DFT results

| Compound | System | Theory | Remark | Result |
|---|---|---|---|---|
| bare zinc-blende ZnS(110) | O atom (bonded to H and C; donating an H bond to O) of intact adsorbed acetylacetone (enol), coverage 0.82 per nm² | PBEsol ΔSCF on r2SCAN+rVV10 geometries | not checked against measurements | core-level O 1s binding-energy shift (relative to O bonded to H and C in gaseous Hacac) 0.43 eV |
| a-InGaZnO (In:Ga:Zn = 5:1:6) | O atom (neighbours In at 2.16 Å (which has 5 O), In at 2.16 Å (5 O), In at 2.26 Å (5 O), In at 2.27 Å (6 O); 2.71 Å from the defect) at an O vacancy (charge +2; the missing O was bonded to 3 In; nearest metals In at 2.1 Å, In at 2.3 Å, In at 2.4 Å, In at 3.0 Å and In at 3.2 Å) | r2SCAN ΔSCF | not checked against measurements; a learned potential made the glass; without the cell's charged background, about 0.2 eV higher per unit of positive charge | core-level O 1s binding-energy shift (relative to its element's mean in the defect-free film) 0.28 eV |
| SiO2 on the polar faces of GaN | O atom (bonded to 1 Si at 1.59 Å and 1 Ga at 1.78 Å with an angle of 123°; 2.8 Å from the defect's centre; 1.5 Å into the amorphous SiO2 from the interface at the N face (000-1) of GaN) at an N dangling bond (backed by three Ga) with S in place of the N (charge 0; 0.4 Å into the GaN from the interface at the N face (000-1) of GaN) in a stack | PBEsol ΔSCF on HSE06 geometries | atoms' shifts narrowly missed their lab check; one small model of the interface | core-level O 1s binding-energy shift (relative to the same atom without the defect) -0.33 eV; initial-state part of the O 1s shift (relative to the same atom without the defect) -0.34 eV; final-state (screening) part of the O 1s shift (relative to the same atom without the defect) 0.01 eV |
| am-Ga2O3 | hydroxyl's O at an O vacancy holding two H (charge +2) | r2SCAN ΔSCF | a learned potential made the glass; without the cell's charged background, about 0.2 eV higher per unit of positive charge | core-level O 1s binding-energy shift (relative to its element's mean in the defect-free film, mean over 8 sites) 1.40 eV; core-level O 1s binding-energy shift (relative to its element's mean in the defect-free film, lowest of 8 sites) 0.73 eV; core-level O 1s binding-energy shift (relative to its element's mean in the defect-free film, highest of 8 sites) 2.06 eV |
| clean Cu(111) | O atom (bonded to C and Si) of intact adsorbed SiMe(OMe)3, coverage 1.14 per nm² | RPBE ΔSCF on r2SCAN+rVV10 geometries | not checked against measurements; the hole is probably overscreened in this small cell; a charge-transfer final state, so the main line may lie higher | core-level O 1s binding-energy shift (relative to O bonded to C and Si in gaseous SiMe(OMe)3, after adding the adsorbate-free surface's work function) 0.12 eV |
| amorphous In-Ga mixed oxide with a molar In-to-Ga ratio of 1:1 | O atom (neighbours In at 2.06 Å (which has 5 O), In at 2.10 Å (5 O), In at 2.17 Å (5 O); 2.94 Å from the defect) at interstitial H (charge -1; as H on metal; nearest metals In at 1.8 Å, In at 2.0 Å, Ga at 3.1 Å, Ga at 3.5 Å and Ga at 3.7 Å) | r2SCAN ΔSCF | not checked against measurements; a learned potential made the glass; usually not the lowest form at this charge; without the cell's charged background, about 0.2 eV higher per unit of positive charge | core-level O 1s binding-energy shift (relative to its element's mean in the defect-free film) -0.24 eV |
| a-InGaZnO (In:Ga:Zn = 1:1:2) | O atom (neighbours Ga at 1.79 Å (which has 4 O), Zn at 1.97 Å (4 O), In at 2.06 Å (5 O); 2.7 Å from the defect) at an O vacancy (charge +2; the missing O was bonded to 2 Ga and 1 Zn; nearest metals Zn at 2.6 Å, Ga at 2.9 Å, Ga at 3.0 Å, Zn at 3.1 Å and Zn at 3.2 Å) | r2SCAN ΔSCF | not checked against measurements; a learned potential made the glass; includes a lasting rearrangement of the glass; without the cell's charged background, about 0.2 eV higher per unit of positive charge | core-level O 1s binding-energy shift (relative to its element's mean in the defect-free film) 0.87 eV |
| clean β-Si3N4(0001) surface | O atom (in C5MoO5; bonded to C; one of 3 alike) of reacted Mo(CO)6 (split into C5MoO5 (on N and Si) and CO (on N and Si)), coverage 0.67 per nm² | PBEsol ΔSCF on r2SCAN+rVV10 geometries | not checked against measurements; the surface is metastable, as it has a lower form; other products may be lower | core-level O 1s binding-energy shift (relative to O bonded to C in gaseous hexacarbonylmolybdenum) -1.51 eV |